When NV⁻ in diamond at (−0.28, −0.28, +0.14)% strain is calculated with r2SCAN with broken-symmetry determinants, the energy of the spin-zero state above the triplet is 0.29 eV. When NV⁻ in 3C-SiC with back Sn+Sn+Sn at (0, 0, −2)% strain is calculated with r2SCAN energies of spin-polarised determinants, the energy of the spin-zero state above the triplet is 0.17 eV.